| formula | space group | case | theory | remark | result |
|---|---|---|---|---|---|
| (11-20)-oriented trigonal CoNiCu4 surface | P3m1, trigonal | film 6.2 angstroms in thickness | PET-OMat-S (machine-learned potential) | - | surface energy σ 1.94 J/m2 |
| trigonal ZrNbTe4 | P-3m1, trigonal | neutral H interstitial, supercell size: 24 atoms | TM | - | DOS near EF (about ±0.4 eV) 0.460 states/eV per atom |
| Ba2SrGe6 | Immm | - | HSE06 hybrid DFT | - | DOS near EF (about ±0.4 eV) 0.257 states/eV per atom |
| trigonal ordered Hf0.5Ti0.5SeTe | P-3m1, trigonal | neutral Se-on-Te antisite, 54-atom supercell, referenced to the pure elements | DFT-LDA | doubtful: it includes the strain energy of another functional's geometry | formation energy -0.77 eV |